- NiFe in R-3m, (10-10) surface, 5.8 Å film: DFT-PBE surface energy γ 2.25 J/m²